Calculated properties

At the DFT-r2SCAN level, the (11-20) facet of rhombohedral AlTi2C (R3m, #160) (7.6-Å-thick slab) shows a work function φ of 3.06 eV.
According to DFT-HSE06, a thin (100)-oriented layer of ZnPt2Rh (film thickness ca. 8 Å, Miller indices {110} referred to the underlying tetragonal lattice) has an average DOS within approximately ±0.2 eV of the Fermi level of 0.445 states/eV per atom, a spin polarisation in the vicinity of the Fermi level of -6.49 % and a maximum site-projected spin moment of 0.702 μB.
According to DFT-HSE06, Ca2Pd2In (C2/c) has an enthalpy of formation of -0.83 eV/atom.
At the optB88-vdW level, tetragonal RhNb (P4/mmm, #123) shows an average DOS within approximately ±0.4 eV of the Fermi level of 0.853 states/eV per atom.
At the r2SCANh level, orthorhombic Ca3PClIBr (Pmmm, #47) shows a calculated energy gap of 2.34 eV.
According to N12, a neutral vacant In site (site 2 of 5) in orthorhombic ordered InP0.5As0.5 (Pmm2, #25) (32 atoms/cell) (remark: doubtful: the moment doesn't fit the electron count, so bands are partly filled on this k-mesh) has a cell spin magnetic moment of 1.22 μB and a maximum site-projected spin moment of 0.145 μB.
At the DFT-HSE06 level, the (1 0 0) facet of tetragonal MgCs2Cl4 (I4/mmm, #139) (5.1-Å-thick slab) shows a calculated minimum vertical band gap of 5.927 eV.
According to DFT-PBEsol, In substituting for Zn in Sr2ZnTeO6 (C2/m) (1 in 4) has a substitutional energy of 0.43 eV.